Calculated properties

r2SCAN+rVV10 run on MgHg₂ZnS₄ (R3m) finished: hole conductivity effective mass (directional harmonic mean) = 0.308 m₀